First-principles data

When monoclinic ordered Ta₀.₅Nb₀.₅Sb₂ (P2/c) (superlattice period 2 + 2) is calculated with GGA-PBEsol, the cell volume per atom is 22.2 Å^3/atom.